Computed values

rev-vdW-DF2 run on adatom of vanadium on free-standing monolayer 2H-WS2 (remark: not checked against measurements) finished: binding energy of the free neutral atom to the sheet (positive if bound) = 2.22 eV